Computed values

| Crystal | Case | Functional | Remark | Result |
|---|---|---|---|---|
| surface-hydroxylated m-HfO2(-111) (2.3 OH_t and 2.3 OH_br per nm²) | C atom (bonded to 2 F and C) of intact adsorbed hexafluorobutadiene, surface concentration Γ = 0.76 nm⁻² | r2SCAN+rVV10 | a bond of the surface opens | minimum bond distance r_min(C–F) 1.31 Å; longest C-F bond distance 1.34 Å; carbon–carbon bond length 1.33 Å; height z (z = 0 at the top heavy atom of the adsorbate-free surface) 1.7 Å |
| non-crystalline Si3N4 functionalized with NH2 at 4.3 groups/nm² and NH at 4.3 groups/nm² | C atom (in C2F3O2; bonded to 3 F and C) of reacted CF3COOH (split into C2F3O2 (on Si) and H (on N)), surface concentration Γ = 0.86 nm⁻² | r2SCAN+rVV10 | one small patch, and a learned potential made the glass; the surface is metastable, as it has a lower form; other products may be lower | minimum bond distance r_min(C–F) 1.33 Å; longest C-F bond distance 1.34 Å; carbon–carbon bond length 1.55 Å; height z (z = 0 at the top heavy atom of the adsorbate-free surface) 2.1 Å |
| adsorbate-free (111) surface of CoSi2 with Si/Co/Si as its top three atomic layers | C atom (in C2F3O; bonded to 3 F and C) of reacted CF3COOH (split into OH (on Co and Si) and C2F3O (on Co and Si)), surface concentration Γ = 0.91 nm⁻² | r2SCAN+rVV10 | other products may be lower | minimum bond distance r_min(C–F) 1.33 Å; longest C-F bond distance 1.34 Å; carbon–carbon bond length 1.54 Å; height z (z = 0 at the top heavy atom of the adsorbate-free surface) 2.6 Å |
| hydroxylated α-Al2O3(0001), with 15.3 bridging OH per nm² | C atom (bonded to 3 F and C) of intact adsorbed CF3COOH, coverage 0.73 per nm² | r2SCAN+rVV10 | partly dissociated, with a bond stretched by over 18% | minimum bond distance r_min(C–F) 1.33 Å; longest C-F bond distance 1.35 Å; carbon–carbon bond length 1.55 Å; height z (z = 0 at the top heavy atom of the adsorbate-free surface) 4.4 Å |
| OH- and H-passivated Si(100)-2×1 (one of each per dimer, OH lining one side of the row and H the other) | C atom (in C4F5; bonded to 2 F and C; 1.9 Å above the adsorbate-free surface's top heavy atom) of reacted hexafluorobutadiene (split into C4F5 (on Si) and F (on Si)), surface concentration Γ = 0.85 nm⁻² | r2SCAN+rVV10 | other products may be lower | minimum bond distance r_min(C–F) 1.31 Å; longest C-F bond distance 1.32 Å; carbon–carbon bond length 1.33 Å |
| (101) surface of α-cristobalite SiO2 with a single-silanol density of 4.9 nm⁻² | C atom (in C2F4; bonded to 2 F and C, and to Si of the surface) of reacted C2F4 (turned into C2HF4O (with OH from the slab, on Si)), surface concentration Γ = 0.61 nm⁻² | r2SCAN+rVV10 | other products may be lower | minimum bond distance r_min(C–F) 1.37 Å; longest C-F bond distance 1.38 Å; carbon–carbon bond length 1.53 Å; C–Si(surf) bond length 1.93 Å; height z (z = 0 at the top heavy atom of the adsorbate-free surface) 0.2 Å |
| pristine ruthenium (0001) substrate | C atom (bonded to 3 F, and to Ru of the surface) of intact adsorbed CF3, surface concentration Γ = 0.99 nm⁻² | r2SCAN+rVV10 | - | minimum bond distance r_min(C–F) 1.33 Å; longest C-F bond distance 1.42 Å; C–Ru(surf) bond length 2.09 Å; height z (z = 0 at the top heavy atom of the adsorbate-free surface) 2.0 Å |
| bare NiSi(010), in the setting Pnma, whose b is the shortest axis | C atom (bonded to 3 F and C; one of 2 alike) of intact adsorbed hexafluoroacetylacetone (enol), coverage 0.89 per nm² | r2SCAN+rVV10 | the thin slab distorts; the surface is metastable, as it has a lower form | minimum bond distance r_min(C–F) 1.34 Å; longest C-F bond distance 1.35 Å; carbon–carbon bond length 1.51 Å; height z (z = 0 at the top heavy atom of the adsorbate-free surface) 3.0 Å |